DFT results

a shorted capacitor of polar (Pca21) Hf0.5Zr0.5O2 (001) between W(110) electrodes, 8 cation planes thick, ordered alloy, bcc W strained to fit the film, abrupt single-domain model, polarization counted from cubic fluorite, with Y in place of all the outermost cations and 1/2 O removed for each outermost cation at its top interface, polarized toward the top interface / spin-polarized r²SCAN+rVV10 on geometries relaxed without spin (remark: the same calculation in HSE06 missed its lab check) / n-type Schottky barrier with polarisation pointing away from the interface 1.42 eV / electron Schottky barrier height with polarization pointing toward the interface 1.01 eV / Φp (P pointing away from the interface) 3.17 eV / p-type Schottky barrier with polarisation pointing towards the interface 3.57 eV